trigonal Ti4In2C3 [P-3m1, #164]
functional: a learned potential, on slabs that it relaxed and DFT didn't
weighted surface energy ⟨γ⟩ from the Wulff construction (slabs optimised with an ML potential, not with DFT): 1.23 J/m^2
area fraction of the dominant facet family in the Wulff shape (MLIP-relaxed slabs, no DFT relaxation): 49 %
flatness of the Wulff polyhedron based on surface slabs relaxed only with a machine-learned force field: 2.4
Wulff shape elongation (MLIP-relaxed slabs, no DFT relaxation): 1
sphericity of the equilibrium crystal shape from slabs relaxed with a machine-learning potential rather than DFT: 0.76

cubic ZFO [Fd-3m, #227]
functional: a learned potential, on slabs that it relaxed and DFT didn't
weighted surface energy ⟨γ⟩ from the Wulff construction (slabs optimised with an ML potential, not with DFT): 1.52 J/m^2
area fraction of the dominant facet family in the Wulff shape (MLIP-relaxed slabs, no DFT relaxation): 61 %
flatness of the Wulff polyhedron based on surface slabs relaxed only with a machine-learned force field: 1
Wulff shape elongation (MLIP-relaxed slabs, no DFT relaxation): 1
sphericity of the equilibrium crystal shape from slabs relaxed with a machine-learning potential rather than DFT: 0.96

Ti8C7 [P4332]
functional: a learned potential, on slabs that it relaxed and DFT didn't
weighted surface energy ⟨γ⟩ from the Wulff construction (slabs optimised with an ML potential, not with DFT): 2.29 J/m^2
area fraction of the dominant facet family in the Wulff shape (MLIP-relaxed slabs, no DFT relaxation): 100 %
flatness of the Wulff polyhedron based on surface slabs relaxed only with a machine-learned force field: 1
Wulff shape elongation (MLIP-relaxed slabs, no DFT relaxation): 1
sphericity of the equilibrium crystal shape from slabs relaxed with a machine-learning potential rather than DFT: 0.81

tetragonal Li2SrCu2N2 [P4/mbm, #127]
functional: a learned potential, on slabs that it relaxed and DFT didn't
weighted surface energy ⟨γ⟩ from the Wulff construction (slabs optimised with an ML potential, not with DFT): 0.94 J/m^2
area fraction of the dominant facet family in the Wulff shape (MLIP-relaxed slabs, no DFT relaxation): 62 %
flatness of the Wulff polyhedron based on surface slabs relaxed only with a machine-learned force field: 1
Wulff shape elongation (MLIP-relaxed slabs, no DFT relaxation): 1.44
sphericity of the equilibrium crystal shape from slabs relaxed with a machine-learning potential rather than DFT: 0.90

trigonal Li2CoN [P-3m1, #164]
functional: a learned potential, on slabs that it relaxed and DFT didn't
weighted surface energy ⟨γ⟩ from the Wulff construction (slabs optimised with an ML potential, not with DFT): 0.74 J/m^2
area fraction of the dominant facet family in the Wulff shape (MLIP-relaxed slabs, no DFT relaxation): 78 %
flatness of the Wulff polyhedron based on surface slabs relaxed only with a machine-learned force field: 1
Wulff shape elongation (MLIP-relaxed slabs, no DFT relaxation): 2.71
sphericity of the equilibrium crystal shape from slabs relaxed with a machine-learning potential rather than DFT: 0.82

orthorhombic lead(IV) oxide [Pbcn, #60]
functional: a learned potential, on slabs that it relaxed and DFT didn't
weighted surface energy ⟨γ⟩ from the Wulff construction (slabs optimised with an ML potential, not with DFT): 1.09 J/m^2
area fraction of the dominant facet family in the Wulff shape (MLIP-relaxed slabs, no DFT relaxation): 54 %
flatness of the Wulff polyhedron based on surface slabs relaxed only with a machine-learned force field: 1.02
Wulff shape elongation (MLIP-relaxed slabs, no DFT relaxation): 1.05
sphericity of the equilibrium crystal shape from slabs relaxed with a machine-learning potential rather than DFT: 0.94

tetragonal TlInP2 [I-42d, #122], face: (0 0 1)
functional: a learned potential, on slabs that it relaxed and DFT didn't
weighted surface energy ⟨γ⟩ from the Wulff construction (slabs optimised with an ML potential, not with DFT): 0.77 J/m^2
area fraction of the dominant facet family in the Wulff shape (MLIP-relaxed slabs, no DFT relaxation): 38 %
flatness of the Wulff polyhedron based on surface slabs relaxed only with a machine-learned force field: 1
Wulff shape elongation (MLIP-relaxed slabs, no DFT relaxation): 1.07
sphericity of the equilibrium crystal shape from slabs relaxed with a machine-learning potential rather than DFT: 0.94
Wulff area fraction of {001} from slabs relaxed with a machine-learned potential and not with DFT: 6 %

rhombohedral Y8C3 [R-3m, #166]
functional: a learned potential, on slabs that it relaxed and DFT didn't
weighted surface energy ⟨γ⟩ from the Wulff construction (slabs optimised with an ML potential, not with DFT): 1.15 J/m^2
area fraction of the dominant facet family in the Wulff shape (MLIP-relaxed slabs, no DFT relaxation): 57 %
flatness of the Wulff polyhedron based on surface slabs relaxed only with a machine-learned force field: 1.24
Wulff shape elongation (MLIP-relaxed slabs, no DFT relaxation): 1
sphericity of the equilibrium crystal shape from slabs relaxed with a machine-learning potential rather than DFT: 0.91